As measured, Bi4Ge3O12 (I-43d) has a band gap of 4.1 eV (eulytite, 298 K, approximate value). We ran an optimally tuned hybrid with spin-orbit coupling on Bi4Ge3O12 in I-43d, No. 220 (on the r2SCAN structure) and found that its theoretical bandgap is 5.1 eV. When K2PdSe10 in Pbam is calculated with vdW-DF-cx, the theoretical bandgap is 0.5 eV.